DFT results

formula & space group & case & functional & result \\
\hline
pyrite-type SiP2 & Pa-3 & (110) surface, ending in SiP2 (out of Si2P2) over P and, on the other side, ending in P over Si (out of Si2P2) and P & r²SCAN & mean surface energy 0.99 J/m²; mean tensile surface stress averaged over directions 1.5 N/m \\
CaNiPt(110) surface & Imma, No. 74 & NiPt-terminated, with Ca beneath and, on the other side, Ca-terminated, with NiPt beneath & r²SCAN & mean surface energy 1.46 J/m²; mean tensile surface stress averaged over directions 1.9 N/m \\
UPtAl(11-21) surface & P-62m, No. 189 & Al-terminated, with Pt beneath and, on the other side, terminated by 2 Pt, with 2 U beneath & r²SCAN & mean surface energy 1.39 J/m²; mean tensile surface stress averaged over directions 1.5 N/m \\
TiAl3(101) surface & I4/mmm, No. 139 & terminated by half a plane of Al, with Al, Al, Al and Ti beneath and, on the other side, terminated by half a plane of Al, with Al, Ti, Al, Al, Al and Ti beneath & r²SCAN & mean surface energy 1.94 J/m²; mean tensile surface stress averaged over directions 2.1 N/m \\
Ta2Se3S & P-6m2 & (0001) surface, ending in Se over Ta, Se, Se, Ta, Se and S and, on the other side, ending in Se over Ta, Se and S & r2SCAN+rVV10 & mean surface energy 0.20 J/m²; cleavage energy 24.5 meV/Å²; mean tensile surface stress averaged over directions -0.1 N/m \\
LaCuGa3 & I4mm & (001) surface, ending in La over Ga and, on the other side, ending in Cu over 2 Ga & r²SCAN & mean surface energy 1.37 J/m²; mean tensile surface stress averaged over directions 0.5 N/m \\
perovskite Ti3AlN(100) surface & - & Ti2N-terminated, with TiAl beneath and, on the other side, TiAl-terminated, with Ti2N beneath & r²SCAN & mean surface energy 1.80 J/m²; mean tensile surface stress averaged over directions 2.7 N/m \\
SrLaGa4(10-10) surface & P6/mmm, No. 191 & SrLa-terminated, with 2 Ga beneath and, on the other side, terminated by 2 Ga, with 2 Ga beneath & r²SCAN & mean surface energy 1.24 J/m²; mean tensile surface stress averaged over directions 0.5 N/m \\
Sr6Al7O16 & I-43d & (110) surface, ending in half a plane of O over Sr, AlO, SrO (out of SrO2) and O and, on the other side, ending in O (out of SrO2) over half a plane of O and Sr2Al & r²SCAN & mean surface energy 1.20 J/m²; mean tensile surface stress averaged over directions 0.4 N/m \\
B2 RhAl(111) surface & - & Al-terminated, with Rh beneath and, on the other side, Rh-terminated, with Al beneath & r²SCAN & mean surface energy 2.46 J/m²; mean tensile surface stress averaged over directions 2.5 N/m \\
Be2SnGeP4(001) surface & I-4, No. 82 & terminated by half a plane of BeSn, with 2 P beneath & r²SCAN & mean surface energy 1.15 J/m²; empty surface states below conduction bottom 0.33 eV; mean tensile surface stress averaged over directions 1.9 N/m \\
LaAu2Si2 & I4/mmm & (001) surface, ending in Si over La and, on the other side, ending in 2 Au over Si & r²SCAN & mean surface energy 1.31 J/m²; mean tensile surface stress averaged over directions 0.5 N/m \\
TiGeVO6(210) surface & P42nm, No. 102 & terminated by 3 O, with TiGeV beneath and, on the other side, terminated by 3 O, with 3 O, TiGeV and 3 O beneath & r2SCAN+U & mean surface energy 1.00 J/m²; filled surface states above valence top 0.89 eV; empty surface states below conduction bottom 0.17 eV; mean tensile surface stress averaged over directions 1.2 N/m \\
Sc3Ru2Sn(001) surface & P4/mmm, No. 123 & Sn-terminated, with Sc beneath and, on the other side, Sc-terminated, with Ru beneath & r²SCAN & mean surface energy 1.21 J/m²; mean tensile surface stress averaged over directions 3.1 N/m \\
Mn3Co20B6(110) surface & Fm-3m, No. 225 & Co-terminated, with 4 Co beneath and, on the other side, Mn3Co6B2-terminated, with Co beneath & r²SCAN & mean surface energy 2.50 J/m²; mean tensile surface stress averaged over directions 2.0 N/m \\
D023 Pd3In(001) surface & - & terminated by 2 Pd, with PdIn beneath and, on the other side, PdIn-terminated, with 2 Pd beneath & r²SCAN & mean surface energy 1.59 J/m²; mean tensile surface stress averaged over directions 2.4 N/m \\